Simulation summary

RPBE run on YLu3O3S3 (Pm) (remark: doubtful: it includes the strain energy of another functional's geometry) finished: mixing enthalpy with respect to Pm Y4O3S3 and Pm Lu4O3S3 = -3.203 meV atom⁻¹